{"formula": "SiO2(101) (α-cristobalite) with a surface hydroxyl density of 4.9 nm⁻² in the form of single silanols", "case": "etch step (*NH)3SiF + CH3F(g) → (*NH)2SiF2 + *NH(CH3) (CH3F breaking the Si-N back bond; NH in place of three of the site's O neighbours), 1.63 nm² supercell", "xc": "r²SCAN+rVV10", "ΔE_ZPE for the barrier measured from the adsorbed state [eV]": -0.02, "difference in zero-point vibrational energy between the transition state and the separated reactants [eV]": 0.01, "ZPE contribution to the adsorption energy of the unreacted adsorbed state [eV]": 0.04, "ZPE correction to the reaction energy (separated reactants → product) [eV]": 0.12}
{"formula": "H/Si(001)-(2×1)", "case": "reaction SiCl2(g) + H* → SiHCl2* (insertion in a surface bond) at a surface Ge atom next to Si, 2.36 nm² supercell", "xc": "r²SCAN+rVV10", "ZPE(TS) − ZPE(adsorbed state) [eV]": -0.02, "change in the transition-state energy on including ZPE, versus separated reactants [eV]": -0.01, "change in the pre-reaction adsorption energy on including ZPE [eV]": 0.02, "ZPE correction to the reaction energy, separated reactants → product [eV]": 0.08}
{"formula": "F-terminated Si(100)-(2×1), one F per dimer atom", "case": "etch step (*Si)2(*SiF)GeF + HF(g) → (*Si)2GeF2 + *SiHF (HF breaking the Ge-Si dimer bond; Ge in place of the reacting Si atom), 1.18 nm² supercell", "xc": "r²SCAN+rVV10", "ΔE_ZPE for the barrier measured from the adsorbed state [eV]": -0.09, "difference in zero-point vibrational energy between the transition state and the separated reactants [eV]": -0.01, "ZPE contribution to the adsorption energy of the unreacted adsorbed state [eV]": 0.08, "ZPE correction to the reaction energy (separated reactants → product) [eV]": 0.02}
{"formula": "Rh(111) surface, no adsorbates or surface termination groups", "case": "reaction CoCp(CO)2 → Co(C5H5)(CO)* + CO* (dissociative adsorption), 0.99 nm² supercell", "xc": "r²SCAN+rVV10", "remark": "r2SCAN+rVV10's magnetism here may be an artefact", "ZPE(TS) − ZPE(adsorbed state) [eV]": -0.01, "change in the transition-state energy on including ZPE, versus separated reactants [eV]": -0.04, "change in the pre-reaction adsorption energy on including ZPE [eV]": -0.03, "ZPE correction to the reaction energy, separated reactants → product [eV]": -0.05}
{"formula": "β-Si3N4(0001) surface with 6.0 NH2/nm² and 6.0 NH/nm²", "case": "reaction N-H* + Mo(NtBu)2(NMe2)2 → N-Mo(NtBu)2(NMe2)* + HNMe2 (first ligand exchange), 1.50 nm² supercell", "xc": "r²SCAN+rVV10", "ZPE(TS) − ZPE(adsorbed state) [eV]": -0.10, "change in the transition-state energy on including ZPE, versus separated reactants [eV]": -0.08, "change in the pre-reaction adsorption energy on including ZPE [eV]": 0.02, "ZPE(separated products) − ZPE(separated reactants) [eV]": -0.01}
{"formula": "stepped 4H-SiC(0001) surface with bilayer steps, H-terminated except at the reaction site", "case": "reaction Br* + H* → HBr(g) (recombinative desorption) at an atom of a step's edge and a top atom bonded to it (C-Br and Si-H), 2.62 nm² supercell", "xc": "r²SCAN+rVV10", "remark": "a structure isn't fully relaxed; its electronic state is in doubt", "ΔE_ZPE of activation [eV]": -0.10}
{"formula": "otherwise bare GaAs(110)", "case": "reaction H* + H* → H2(g) (recombinative desorption) at two top atoms that surface each other across a trough (Ga-H and As-H), 1.35 nm² supercell", "xc": "r²SCAN+rVV10", "ΔE_ZPE of activation [eV]": -0.10, "ΔE_ZPE of the reaction, with the products at infinite separation [eV]": -0.11}